Computed values

With PBE, we obtain for the SrIrO3/BaZrO3 interface (AO-terminated BaZrO3, −2% strain) an oxide-equivalent thickness of the dead layer of 0.336 Å of SiO₂ and a work of separation of 2.97 J/m².
With PBEsol, we obtain for Au on AO-ended BaZrO3 at +0% strain an oxide-equivalent thickness of the dead layer of -0.0885 Å of SiO₂, a capacitor EOT of 2.49 Å and a Schottky barrier to the conduction band of 1.61 eV.
With PBEsol, we obtain for Ir on BO2-ended BaZrO3 at −2% strain, with Ti in its skin an oxide-equivalent thickness of the dead layer of 0.455 Å of SiO₂ and a work of separation of 3.43 J/m².
With LDA, we obtain for BaRuO3 on BO2-ended BaZrO3 at −2% strain, with Sr in its skin an oxide-equivalent thickness of the dead layer of 0.0957 Å of SiO₂ and a Schottky barrier to the conduction band of 1.69 eV.